According to r²SCAN, Li2ZnSiS4 (space group I-42m) has a calculated E_g of 3.2 eV. Measurements on Li2ZnSiS4 (orthorhombic) find a band gap of 3.9 eV.
According to HSE, CaAu4P2 (space group R-3m) has a calculated E_g of 0.0 eV.
According to GGA-PBEsol, Lu2N (space group R-3m) (on the lattice of Sc2N) has a calculated E_g of 0.0 eV.
At the GW (G₀W₀@HSE06) level, ScInGaN3 (space group P3m1) (at 3 GPa) shows a calculated E_g of 3.0 eV.
At the OFR2 level, Cu3Ni3Sn2 (space group Fmmm) (-1.5% biaxial strain parallel to (100)) shows a calculated E_g of 0.0 eV.
At the GGA-PBEsol level, Re3Si4 (space group I4/mmm) (fixed Mn3Si4 cell) shows a calculated E_g of 0.0 eV.
At the HSEsol level, ordered GaAs0.8Sb0.2 (space group R3m) (fixed In5As4Sb cell) shows a calculated E_g of 0.0 eV.
At the LAK level, pyrite-type platinum dinitride shows a calculated E_g of 1.4 eV.